PET-OMat-S (machine-learned potential) gives AgPtCu (P3m1) a bulk modulus of 151 GPa.